compound, space group, theory, field gradient Vzz (Sc) [×10²¹ V/m²], field gradient's asymmetry (Sc), quadrupole coupling size (Sc) [MHz], highest NQR line (Sc) [MHz]
La5Sc4, I4/mmm, r2SCAN, 0.13, 0.26, 0.669, 0.142